DFT results

Compound  System  Theory  Remark  Co 2p3/2 core-level binding energy (CLBE, Fermi-level reference, aligned to one measured peak) [eV]
pristine Co(0001)  surface Co atom (bonded to 9 Co, and to C of the adsorbate; 0.1 Å above the adsorbate-free surface's top heavy atom) beside intact adsorbed Pt(MeCp)Me3, adsorbed at an areal density of 1.19/nm²  r2SCAN ΔSCF on r2SCAN+rVV10 geometries  its lab check passed, but had no case like this; its calibration, in a metal, may not carry over; at best metastable, as a reacted form is lower; about the mean of a spin-split line  778.32